Calculated properties

r2SCAN+rVV10 predicts that Ru(0001) on B-ended ScB2(11−21) (aluminium diboride structure) has a reversible work per unit area to separate the interface into two free surfaces of 5.02 J m⁻², a work of adhesion (limited to the metal's work of cohesion) of 5.02 J m⁻², a θ_c of 57 deg and an equilibrium interface separation d_eq of 1.48 Å. r2SCAN+rVV10 predicts that InAs(100) [F4̄3m] on top of YCuO₂(112̄2) [P6₃/mmc] has a work per unit area to separate the interface into two free surfaces of 0.91 J m⁻², a minimum distance across the interface d_min of 2.21 Å and an interface dipole barrier of 0.97 eV. r2SCAN+rVV10 predicts that I4/mmm In(110) on Pm-3m LaZn(100) has a work per unit area to separate the interface into two free surfaces of 1.96 J m⁻², a minimum distance across the interface d_min of 2.84 Å and a ΔΦ (In relative to LaZn) of 0.05 eV. r2SCAN+rVV10 predicts that Re(0001)/orthorhombic perovskite-structured LaGaO₃(120) (remark: the interface didn't stay intact; this method failed a lab check: a work of adhesion's change between two substrates) has a reversible work per unit area to separate the interface into two free surfaces of 1.74 J m⁻², a work of adhesion (limited to the metal's work of cohesion) of 1.74 J m⁻² and a θ_c of 117 deg. r2SCAN+rVV10 predicts that PtCoO₂(011̄2) [R3̄m] on top of Na(110) [Im3̄m] has a work per unit area to separate the interface into two free surfaces of 1.55 J m⁻², a minimum distance across the interface d_min of 2.21 Å and a ΔΦ (PtCoO₂ relative to Na) of 2.28 eV. r2SCAN+rVV10 gives Sn(100)/scheelite-structured CaWO₄(001) (remark: this method failed a lab check: a work of adhesion's change between two substrates) a reversible work per unit area to separate the interface into two free surfaces of 0.34 J m⁻², a work of adhesion (limited to the metal's work of cohesion) of 0.34 J m⁻² and a θ_c of 115 deg. r2SCAN+rVV10 gives TiAl₃(001) [I4/mmm] on top of TiSi(110) [Pnma] a work per unit area to separate the interface into two free surfaces of 2.86 J m⁻², a minimum distance across the interface d_min of 2.40 Å and a ΔΦ (TiAl₃ relative to TiSi) of 0.35 eV. r2SCAN+rVV10 predicts that Cmce Ga(001) on Ccce AuSn4(001) has a work per unit area to separate the interface into two free surfaces of 1.04 J m⁻², a minimum distance across the interface d_min of 2.66 Å and a ΔΦ (Ga relative to AuSn₄) of -0.13 eV. r2SCAN+rVV10 predicts that RuAl₂(001) [Fddd] on top of Al₂O₃(0001) [R3̄c] has a work per unit area to separate the interface into two free surfaces of 1.68 J m⁻², a minimum distance across the interface d_min of 2.34 Å and an interface dipole barrier of 1.25 eV. r2SCAN+rVV10 predicts that CoSi₂(110) [Fm3̄m] on top of CuAlS₂(110) [I4̄2d] (remark: this method failed a lab check: work of separation) has a work per unit area to separate the interface into two free surfaces of 1.48 J m⁻². r2SCAN+rVV10 gives Cmc21 BaZnF4(010) on R3m BaTiO3(11-20) a work per unit area to separate the interface into two free surfaces of 1.01 J m⁻², a minimum distance across the interface d_min of 2.04 Å and an interface dipole barrier of 0.14 eV. r2SCAN+rVV10 gives TiN(100) [Fm3̄m] on top of Ba₂TiO₄(001) [P2₁/c] (remark: this method failed a lab check: work of separation) a work per unit area to separate the interface into two free surfaces of 0.69 J m⁻².